First-principles data

formula	system	theory	remark	result
gaseous Rh(MeCp)(CO)	name: carbonyl(methylcyclopentadienyl)rhodium	ωB97X-D3(BJ)	a ground state's spin is unsure	Hirshfeld charge on the Rh atom 0.21 e; Hirshfeld charge on the methylcyclopentadienyl ligand -0.08 e; Hirshfeld charge on the carbonyl ligand -0.13 e
gaseous Rh(OH)⁻	doublet, anion of: hydroxorhodium	ωB97X-D3(BJ)	a ground state's spin is unsure	Hirshfeld charge on the Rh atom -0.53 e; Hirshfeld charge on the hydroxo ligand -0.47 e; Hirshfeld spin population on the Rh atom 0.98; Hirshfeld spin population on the hydroxo ligand 0.02
gaseous Rh(SiH3)(CO)⁻	doublet, anion of: carbonyl(silyl)rhodium	ωB97X-D3(BJ)	-	Hirshfeld charge on the Rh atom -0.14 e; Hirshfeld charge on the silyl ligand -0.55 e; Hirshfeld charge on the carbonyl ligand -0.32 e; Hirshfeld spin population on the Rh atom 1.05; Hirshfeld spin population on the silyl ligand 0.01; Hirshfeld spin population on the carbonyl ligand -0.06
gaseous Rh(Me-amd)(CO)2	name: dicarbonyl(N,N'-dimethylacetamidinato)rhodium	ωB97X-D3(BJ)	-	Hirshfeld charge on the Rh atom 0.22 e; Hirshfeld charge on the N,N'-dimethylacetamidinato ligand -0.13 e; Hirshfeld charge on each carbonyl ligand -0.04 e
gaseous RhBr(CO)⁺	doublet, cation of: bromo(carbonyl)rhodium	ωB97X-D3(BJ)	-	Hirshfeld charge on the Rh atom 0.74 e; Hirshfeld charge on the Br atom 0.04 e; Hirshfeld charge on the carbonyl ligand 0.22 e; Hirshfeld spin population on the Rh atom 1.02; Hirshfeld spin population on the Br atom -0.04; Hirshfeld spin population on the carbonyl ligand 0.02
gaseous RhCp(C4H6)	name: (butadiene)(cyclopentadienyl)rhodium	ωB97X-D3(BJ)	-	Hirshfeld charge on the Rh atom 0.34 e; Hirshfeld charge on the cyclopentadienyl ligand -0.13 e; Hirshfeld charge on the butadiene ligand -0.20 e
gaseous RhCp(NCMe)	name: (acetonitrile)(cyclopentadienyl)rhodium	ωB97X-D3(BJ)	-	Hirshfeld charge on the Rh atom 0.14 e; Hirshfeld charge on the cyclopentadienyl ligand -0.27 e; Hirshfeld charge on the acetonitrile ligand 0.13 e; Hirshfeld spin population on the Rh atom 1.54; Hirshfeld spin population on the cyclopentadienyl ligand 0.36; Hirshfeld spin population on the acetonitrile ligand 0.10
gaseous RhMeF	name: fluoro(methyl)rhodium	ωB97X-D3(BJ)	-	Hirshfeld charge on the Rh atom 0.46 e; Hirshfeld charge on the methyl ligand -0.10 e; Hirshfeld charge on the F atom -0.36 e; Hirshfeld spin population on the Rh atom 0.96; Hirshfeld spin population on the methyl ligand 0.02; Hirshfeld spin population on the F atom 0.02
gaseous Rh(C5Me5)(cod)	name: (1,5-cyclooctadiene)(pentamethylcyclopentadienyl)rhodium	ωB97X-D3(BJ)	-	Hirshfeld charge on the Rh atom 0.35 e; Hirshfeld charge on the pentamethylcyclopentadienyl ligand -0.08 e; Hirshfeld charge on the 1,5-cyclooctadiene ligand -0.27 e
gaseous RhMe(CO)2⁻	doublet, anion of: dicarbonyl(methyl)rhodium	ωB97X-D3(BJ)	-	Hirshfeld charge on the Rh atom 0.01 e; Hirshfeld charge on the methyl ligand -0.43 e; least positive Hirshfeld charge on one carbonyl ligand -0.33 e; most positive Hirshfeld charge on one carbonyl ligand -0.25 e; Hirshfeld spin population on the Rh atom 0.62; Hirshfeld spin population on the methyl ligand 0.09
gaseous Rh(acac)(C4H6)⁺	doublet, cation of: (acetylacetonato)(butadiene)rhodium	ωB97X-D3(BJ)	-	Hirshfeld charge on the Rh atom 0.61 e; Hirshfeld charge on the acetylacetonato ligand -0.02 e; Hirshfeld charge on the butadiene ligand 0.40 e; Hirshfeld spin population on the Rh atom 0.96; Hirshfeld spin population on the acetylacetonato ligand 0.04; Hirshfeld spin population on the butadiene ligand 0.00
gaseous RhCp(NCMe)⁺	doublet, cation of: (acetonitrile)(cyclopentadienyl)rhodium	ωB97X-D3(BJ)	-	Hirshfeld charge on the Rh atom 0.47 e; Hirshfeld charge on the cyclopentadienyl ligand 0.27 e; Hirshfeld charge on the acetonitrile ligand 0.26 e; Hirshfeld spin population on the Rh atom 0.70; Hirshfeld spin population on the cyclopentadienyl ligand 0.26; Hirshfeld spin population on the acetonitrile ligand 0.04
gaseous Rh(NMe2)⁻	doublet, anion of: (dimethylamido)rhodium	ωB97X-D3(BJ)	-	Hirshfeld charge on the Rh atom -0.47 e; Hirshfeld charge on the dimethylamido ligand -0.53 e; Hirshfeld spin population on the Rh atom 0.93; Hirshfeld spin population on the dimethylamido ligand 0.07
gaseous Rh(iPr-amd)(CO)2	name: dicarbonyl(N,N'-diisopropylacetamidinato)rhodium	ωB97X-D3(BJ)	-	Hirshfeld charge on the Rh atom 0.22 e; Hirshfeld charge on the N,N'-diisopropylacetamidinato ligand -0.12 e; Hirshfeld charge on each carbonyl ligand -0.05 e
gaseous Rh(CO)(CNMe)⁺	singlet, cation of: carbonyl(methyl isocyanide)rhodium	ωB97X-D3(BJ)	a ground state's spin is unsure	Hirshfeld charge on the Rh atom 0.54 e; Hirshfeld charge on the carbonyl ligand 0.12 e; Hirshfeld charge on the methyl isocyanide ligand 0.34 e
gaseous Rh(OMe)⁻	doublet, anion of: methoxorhodium	ωB97X-D3(BJ)	a ground state's spin is unsure	Hirshfeld charge on the Rh atom -0.45 e; Hirshfeld charge on the methoxo ligand -0.55 e; Hirshfeld spin population on the Rh atom 0.96; Hirshfeld spin population on the methoxo ligand 0.04